Simulation summary

Formula & System & Functional & Remark & Result \\
\hline
amorphous SiO2 with 4.1 Si-CH3 per nm² & etch step (*O)3Si(CH3) + HF(g) + HF(g) → (*O)3SiF + CH4(g) + HF(g) (HF replacing CH3, with a second HF as the proton's relay), at the Si that starts bonded to O at 1.62, O at 1.64, O at 1.67 and C at 1.85 Å, whose 1.85 Å bond breaks, 1.45 nm² cell & r2SCAN+rVV10 & not checked against measurements; may include the release of crowding strain; one patch of a glass that a learned potential made; one site of one small amorphous model & ΔE$_{rxn}$ with reactants and products at infinite separation -1.71 eV; reaction energy from separated reactants to adsorbed products -2.14 eV; total desorption energy of the two gaseous products 0.44 eV \\
elementary step Mo(CH$_{2}$CHCH$_{2}$)$_{3}$* + * → Mo(CH$_{2}$CHCH$_{2}$)$_{2}$* + CH$_{2}$CHCH$_{2}$* on Mo(110) & - & RPBE//rev-vdW-DF2 & this method puts whole depositions too far uphill & ΔE$_{rxn}$ (species adsorbed separately) -1.07 eV \\
amorphous HfO$_{2}$ with 6.7×10¹⁴ OH/cm² & reaction AlMe2(OiPr) → AlMe(OiPr)* + Me* (AlMe2(OiPr) = isopropoxodimethylaluminium), 1.19 nm² cell & optB88-vdW//r2SCAN+rVV10 & not checked against measurements; one patch of a glass that a learned potential made & reaction energy before product desorption, relative to the separated reactants -2.12 eV \\
bare Pt(111) surface & reaction MoO2Cl2 → MoO2Cl* + Cl* at a full inhibitor layer of bis(dimethylamino)dimethylsilane (bound by SiMe2(NMe2)2 → SiC6H17N2* + ½ H2; 1.2 per nm²), 1.67 nm² cell & optB88-vdW//r2SCAN+rVV10 & not checked against measurements & reaction energy before product desorption, relative to the separated reactants -2.10 eV \\
the reaction Ru(PhEt)* → Ru* + PhEt* on Ru(0001) & PhEt: ethylbenzene & optB88-vdW//rev-vdW-DF2 & this method puts whole depositions too far uphill & ΔE$_{rxn}$ (species adsorbed separately) -0.19 eV \\
the reaction WF4* → WF3* + F* on W(110) & - & RPBE//rev-vdW-DF2 & this method puts whole depositions too far uphill & ΔE$_{rxn}$ (species adsorbed separately) -0.27 eV \\
Ir(CH$_{2}$CHCH$_{2}$)_ad → Ir(CH$_{2}$CCH$_{2}$)_ad + H_ad on IrSi (011) (Si-terminated, axes b < a < c) & - & RPBE//rev-vdW-DF2 & this method puts whole depositions too far uphill & ΔE$_{rxn}$ (species adsorbed separately) 1.03 eV \\
splitting of chemisorbed CH$_{3}$CH$_{2}$CHC into adsorbed CH$_{3}$CHCHC and a hydrogen adatom on Al-terminated Al$_{3}$Ti(110) & - & r2SCAN+rVV10//rev-vdW-DF2 & not checked against measurements & ΔE$_{rxn}$ (species adsorbed separately) 0.31 eV \\